DFT results

anatase TiO2 with 1 B for Ti and 1 Ta for Ti in 8 formula units, lowest arrangement found, stress-free, space group P1, the ideal anatase cell's axes a ≤ b / PBEsol on r2SCAN+rVV10 geometries (remark: not checked against measurements) / average titanium Born charge along a 5.85 e / bb component of the Born effective charge tensor averaged over Ti sites 6.19 e / mean cc component of the Born effective charge tensor of Ti 5.39 e / average boron Born charge along a 2.87 e / bb component of the Born effective charge tensor averaged over B sites 2.19 e / mean cc component of the Born effective charge tensor of B 2.86 e
a free-standing (101) film of 6 cation layers cut from rutile (P42/mnm) TiO2, 2×1 cell, with 2 HCl taken up on each face per 50 Å² cell / r2SCAN+rVV10 (remark: not checked against measurements) / mean surface M–(μ_2-OH) distance 2.01 Å / avg. OH Bader charge (at the surface, bound to 2 cations) -0.64 e
gas-phase reaction SbH → Sb + H / ωB97M-V//PBE0-D3(BJ) / BDE_298 246.6 kJ mol⁻¹ / Gibbs free energy of reaction at 298 K and 1 bar 222 kJ mol⁻¹ / Gibbs free energy of reaction at 500 K and 1 bar 205 kJ mol⁻¹ / Gibbs free energy of reaction at 700 K and 1 bar 187 kJ mol⁻¹
gas-phase dissociative ionization e⁻ + ZnEt2(NMe3) → ZnEt(NMe3) + C2H5⁺ + 2 e⁻ / PBE0-D3(BJ)//ωB97X-D3(BJ) (remark: not checked against measurements) / thermochemical threshold Eth(0 K) 10.91 eV
gaseous dichlorobis(cyclopentadienyl)hafnium (HfCp2Cl2), Hf atom (bonded to 2 Cl and 10 C), free molecule / r2SCAN+rVV10 / internuclear distance of the hafnium-chlorine bond 2.40 Å / shortest Hf-C bond distance 2.48 Å / maximum bond distance r_max(Hf–C) 2.53 Å
atomic H adsorbed on Ru(0001) precovered with 1.9 PhEt per nm², 1.59 nm² cell, PhEt: ethylbenzene / rev-vdW-DF2 (remark: this method missed its lab check on clean surfaces) / formation energy with H2(g) as the reference state -0.54 eV
singly charged CHO2 anion in the aqueous phase, singlet; ligand, in any protonation state: formate / B3LYP-D4/C-PCM with no outer waters / zero-point vibrational energy (ZPVE) 53.9 kJ mol⁻¹
amorphous phase of In-Ga-Zn-O with 2:1:1 cation stoichiometry, Ga atom (neighbours O at 1.81, 1.81 and 1.85 Å; nearest metal Zn at 2.62 Å; 2.45 Å from the defect) with the most spin in its sphere at an O vacancy holding one H (charge 0; as H on metal; the missing O was bonded to 3 In and 1 Ga; nearest metals In at 1.8 Å, In at 2.4 Å, Ga at 2.5 Å, In at 3.5 Å and In at 3.6 Å) / HSE06 on r2SCAN geometries (remark: not checked against measurements; a learned potential made the glass; this method's Ga and In couplings were 30 to 70% too small in two measured radicals; the isotropic part lacks core polarization; this form is never the stable one in HSE06) / ⁶⁹Ga isotropic hyperfine coupling constant 1058 MHz / smallest-magnitude principal component of the ⁶⁹Ga HFC tensor 989 MHz / principal ⁶⁹Ga hyperfine coupling constant of intermediate magnitude 991 MHz / principal ⁶⁹Ga HFCC (largest in magnitude) 1195 MHz
gas-phase dissociative electron attachment e⁻ + TeMe(CF3) → Te(CF3)⁻ + CH3 / ωB97M-V//ωB97X-D3(BJ) (remark: not checked against measurements) / thermochemical threshold Eth(0 K) -0.27 eV
phosphorus-doped oxide (PSG) with 1 P per 8 Si (Si32P4O74 cell), reaction Si-O + H2O → Si-OH + H-O of one molecule with one Si-O bond, for one representative 1.62 Å Si–O bond, attacked Si coordinated by 4 O, leaving O by 2 Si, Si–O–Si angle 148° / r2SCAN on r2SCAN+rVV10 geometries (remark: barely checked against measurements; the glass is a bond-switching model; probably about 0.2 eV too low, to judge by coupled cluster on molecules) / energy of the activated complex relative to the free gas and the bare glass 1.65 eV / reaction barrier measured from the molecule's most stable state beside the bond 1.70 eV
elementary step Al(C2H5)2I* + * → Al(C2H5)2* + I* on Al3Ti(110) with Al termination / harmonic transition-state theory on r2SCAN+rVV10//rev-vdW-DF2 (remark: the same calculation in rev-vdW-DF2 missed its lab check on barriers) / lg(k_fwd/s⁻¹) at 200 °C 12.1 / lg(k_fwd/s⁻¹) at 300 °C 12.1 / lg(k_fwd/s⁻¹) at 400 °C 12.1 / log10 of the reverse rate constant in s⁻¹ at 300 °C, per site at unit coverages 10.1 / log10 of the reaction probability per incident gas molecule at 300 °C 0.0
gas-phase dissociation AsH2(OEt) → AsH2 + OEt / PBE0-D3(BJ)//ωB97X-D3(BJ) (remark: not checked against measurements; a structure keeps a stray imaginary mode) / dissociation energy at 0 K 2.65 eV
solution-phase Si-Si bond oxidation of Si(SiH3)(OH)F-SiH3 (Si cluster model, oxidizer: H2O2, solvent: water), 1 M etchant, +3 explicit H2O, multi-step oxidation / ωB97M-V/SMD//B3LYP-D4 (remark: this method missed its lab check) / effective activation Gibbs energy at 25 °C (maximum rise above the lowest preceding minimum, reactants included) 91.4 kJ mol⁻¹ / log10 of the pseudo-first-order Eyring rate constant per bond in s⁻¹ at 25 °C and 1 mol/L etchant -3.2 / log k2 (Eyring, per bond, k2 in M⁻¹ s⁻¹, 25 °C, infinite dilution) -3.2
hydroxylated m-ZrO2(-111), bridging OH coverage 4.5 nm⁻², reaction Ru(tmm)(CO)3 → Ru(tmm)(CO)2* + CO (Ru(tmm)(CO)3 = tricarbonyl(trimethylenemethane)ruthenium) at a full inhibitor layer of bis(dimethylamino)dimethylsilane (bound by SiMe2(NMe2)2 + H* → SiC4H12N* + C2H7N; 2.3 per nm²), 1.33 nm² supercell / HSE06-D3(BJ)//r2SCAN+rVV10 (remark: not checked against measurements; from a constrained structure, not a true saddle; the reference layer relaxed to a lower form) / ETS relative to the separated reactants 5.65 eV / activation energy from the adsorbed state 6.07 eV / change in transition-state energy on inhibition, inhibited minus uninhibited, most favourable site on each surface 4.94 eV
gaseous Ga(OH), name: hydroxogallium / r2SCAN-D4//ωB97X-D3(BJ) (remark: not checked against measurements) / ionization energy without geometry relaxation 9.56 eV / adiabatic ionization potential 9.49 eV
vacancy of Se beside a vacancy of Se across the layer in free-standing monolayer 2H-MoSe2 / r2SCAN+rVV10 (remark: not checked against measurements) / association energy (energy released on pairing) for neutral pair from neutral constituents 0.38 eV
OH-terminated a-SiO2, 4.1 OH/nm², etch step (*O)3Si(OH) + HF(g) + NH3(g) → (*O)3SiF + H2O(g) + NH3(g) (HF replacing OH, with NH3 as the proton's relay), Si site with initial Si–O bond lengths of 1.59, 1.61, 1.64 and 1.65 Å, cell area 1.45 nm² / RPBE//r2SCAN+rVV10 (remark: not checked against measurements; one patch of a glass that a learned potential made; one site of one small amorphous model; the surface is metastable, as it has a lower form) / E_coads of both molecules before reaction (negative if bound) -1.20 eV / E_rxn, isolated reactants to isolated products -0.38 eV / energy of the adsorbed product state with respect to the separated reactants -0.80 eV / co-desorption energy of the two gaseous products 0.42 eV
IrOCl4 → IrOCl3 + Cl (gas phase) / ωB97M-V//ωB97X-D3(BJ) (remark: not checked against measurements) / dissociation energy at 0 K 1.30 eV
Nb on W's site beside N on Se's site in free-standing monolayer 2H-WSe2 / HSE06 hybrid DFT (remark: such sites, shapes and spins missed their lab check) / minimum Nb–N distance for defect charge -1 2.03 Å / Bader charge of the Nb atom in charge state -1 1.65 e / minimum N–W distance for defect charge -1 1.99 Å / Bader charge of the N atom in charge state -1 -1.31 e / net magnetic moment from spin at q = -2 0.0 Bohr magnetons / minimum Nb–N distance for defect charge -2 2.05 Å
Rh adatom on a free-standing 1H-WS2 monolayer with a V_S2 column vacancy (top and bottom S of the same column missing), as adsorbed, periodic sheet model with 79 atoms / HSE06+rVV10 on r2SCAN+rVV10 geometries / top filled electronic level, measured from the vacuum level on the side where the atom sits -5.99 eV / LUMO level, with the atom-side vacuum level as zero -4.08 eV
one Al-for-Si substitution 0.5 Å deep in tetragonal MoSi2(112) with Si termination / r2SCAN+rVV10 on rescaled rev-vdW-DF2 geometries (remark: the same calculation in rev-vdW-DF2 missed its lab check on pure metals) / reaction energy ΔE for host + Al(s) → Al-substituted host + Si(s) -0.03 eV / segregation energy relative to the equivalent site 4.4 Å below the surface (negative if this site is favored) -0.15 eV
amorphous In-Ga-Zn oxide (In:Ga:Zn = 10:1:1), O atom (neighbours In at 2.14 Å (which has 6 O), Zn at 2.15 Å (5 O), In at 2.17 Å (6 O), In at 2.18 Å (4 O); 2.97 Å from the defect) at an O vacancy holding one H (charge 0; as H on metal; the missing O was bonded to 4 In; nearest metals In at 1.9 Å, In at 2.3 Å, Zn at 2.6 Å, In at 2.8 Å and In at 2.9 Å) / HSE06 on r2SCAN geometries (remark: not checked against measurements; a learned potential made the glass; it may ionize in a larger cell; this form is never the stable one in HSE06) / ¹⁷O isotropic hyperfine coupling constant -45.1 MHz / ¹⁷O hyperfine coupling Axx (smallest-magnitude principal value) -33.3 MHz / ¹⁷O hyperfine tensor eigenvalue of second-largest magnitude -33.5 MHz / oxygen-17 principal hyperfine parameter A of largest magnitude -68.6 MHz
Ge (germanium) (space group Fd-3m), isotropic in-plane tensile strain, (110) orientation, out-of-plane lattice spacing optimized / r2SCAN meta-GGA / in-plane normal stress component parallel to [001] at the stress maximum (positive if tensile) 12.0 GPa / in-plane normal stress perpendicular to [001] at maximum stress (tension positive) 12.6 GPa / minimum Ge–Ge distance at maximum stress among atoms that are neighbors in the unstrained crystal 2.58 Å / largest separation of initially neighboring germanium atoms at the highest stress reached 2.81 Å
the aqueous cleavage of the Ge-O bond of GeF3-OGe(OH)3 (a cluster model of GeO2) by HCl, 3 further explicit waters, etchant at 1 mol/L, its parts already together, associative path / ωB97M-V/C-PCM//B3LYP-D4 (remark: this method missed its lab check; no saddle was found, so a constrained structure stands in for it) / Gibbs free energy of the first transition state (Ge-O bond formation) relative to the separated reactants at 25 °C 19.2 kJ mol⁻¹
amorphous In-Ga mixed oxide with a molar In-to-Ga ratio of 2:1, In atom (bonded to 5 O and 1 H; to 6 O without the defect; 1.94 Å from the defect) at an O vacancy holding one H (charge +1; as H on metal; the missing O was bonded to 3 In and 1 Ga; nearest metals In at 2.1 Å, Ga at 2.1 Å, In at 2.4 Å, In at 2.6 Å and In at 3.3 Å) / r2SCAN meta-GGA (remark: such values missed their lab check, which had only other elements; a learned potential made the glass) / C_Q(¹¹⁵In) -232 MHz / EFG asymmetry parameter η 0.79
the reaction Ti(N(CH3)2)2Cl2* + H* → Ti(N(CH3)2)Cl2* + HN(CH3)2* on Si-terminated C54-TiSi2(111) / optB88-vdW//rev-vdW-DF2 (remark: this method puts whole depositions too far uphill) / reaction energy for separately adsorbed reactants and products 0.24 eV
Mo(110) surface covered by half a monolayer of oxygen on triply coordinated sites in a (2×1) pattern, reaction Hf(NMe2)4 → C8H23HfN4* + H* (by C-H scission, with the H going to the surface's O; Hf(NMe2)4 = tetrakis(dimethylamido)hafnium), 1.12 nm² supercell / RPBE//r2SCAN+rVV10 (remark: r2SCAN+rVV10 missed its lab check on barriers; crowded by its periodic images; other bonds change too; the adsorbed molecule has a nearly broken bond) / activation energy from the adsorbed state 1.35 eV
the gas-phase dissociative electron attachment e⁻ + InHCl2 → InCl2⁻ + H / ωB97M-V//ωB97X-D3(BJ) (remark: not checked against measurements) / thermochemical threshold Eth(0 K) -0.42 eV
SiFI(ads) → SiI(ads) + F(ads) on Si-terminated IrSi(011) (axes b < a < c) / rev-vdW-DF2 (remark: this method missed its lab check) / Ea from the adsorbed reactant 0.53 eV
amorphous In-Zn mixed oxide with a molar In-to-Zn ratio of 1:2, Zn atom (neighbours O at 2.00, 2.02, 2.03 and 2.07 Å; H at 1.69 Å; nearest metal In at 3.03 Å; 1.69 Å from the defect) at interstitial H (charge 0; as H on metal; nearest metals Zn at 1.7 Å, Zn at 1.8 Å, Zn at 2.9 Å, In at 3.1 Å and Zn at 3.2 Å) / LAK on r2SCAN geometries (remark: a learned potential made the glass; the isotropic part lacks core polarization; this form is never the stable one in HSE06) / isotropic part of the ⁶⁷Zn hyperfine interaction -42.7 MHz / principal value of A(⁶⁷Zn) with the smallest magnitude -29.6 MHz / zinc-67 principal hyperfine parameter A of intermediate magnitude -35.3 MHz / ⁶⁷Zn HFC tensor principal value of greatest magnitude -63.1 MHz
P21/c ZrO2 co-doped with 12.5% Nb on the cation sublattice and 6.25% N on the anion sublattice, cell and ions relaxed to zero stress, single Zr28Nb4O60N4 SQS cell / r2SCAN+rVV10 / average Bader charge per Nb atom 2.76 e / average Bader charge per Zr atom 2.67 e / average Bader charge per O atom -1.33 e / average Bader charge per N atom -1.56 e
reaction Si2Cl6* → 2 SiCl3* on Ni-terminated δ-Ni2Si(100) (axes b < a < c) / harmonic transition-state theory on rev-vdW-DF2 (remark: this method missed its lab check on barriers; only an estimate, as no saddle converged) / lg(k_fwd/s⁻¹) at 200 °C 9.7 / lg(k_fwd/s⁻¹) at 300 °C 10.3 / lg(k_fwd/s⁻¹) at 400 °C 10.7 / log10 of the reverse rate constant in s⁻¹ at 300 °C, per site at unit coverages -8.2 / log10 of the reaction probability per incident gas molecule at 300 °C 0.0